Simulation summary

gaseous BI⁺, doublet, cation of: boron monoiodide by ωB97X-D3(BJ) -> boron–iodine distance 1.954 Å
prereaction complex for the ligand exchange TaI5(g) + BH3(g) → TaHI4(g) + BH2I(g), in the singlet electronic state by ωB97X-D3(BJ) -> d(B–I) for the bond formed by the reaction 2.48 Å, bond order (Mayer) of the B–I bond formed on going from reactants to products 0.48
intermediate complex in the ligand exchange MoO2I2 + BH3 → MoH(O)2I + BH2I in the gas phase, singlet, both breaking and forming bonds present by ωB97X-D3(BJ) -> d(B–I) for the bond formed by the reaction 2.29 Å, bond order (Mayer) of the B–I bond formed on going from reactants to products 0.77
gas-phase ligand-exchange TS for TiI4 + BCl3 → TiClI3 + BCl2I, step 1 of the 2-step singlet mechanism by ωB97X-D3(BJ) -> d(B–I) for the bond formed by the reaction 2.68 Å, bond order (Mayer) of the B–I bond formed on going from reactants to products 0.39
BCl3 + HI → BCl2I + HCl (gas-phase protonolysis) by ωB97X-D3(BJ) -> r_B–I (new bond in product 1) 2.11 Å, Mayer bond order of the new B-I bond in the first product 1.32, charge on B in the first product from Hirshfeld population analysis 0.11 e, length of the new hydrogen–chlorine bond in the second reaction product 1.28 Å, BO_Mayer(H–Cl) of the new bond in product 2 0.99
gaseous BI2⁻, singlet, anion of: boron diiodide by ωB97X-D3(BJ) -> centre-to-ligand B–I distance 2.330 Å, bond angle ∠(I–B–I) 102 °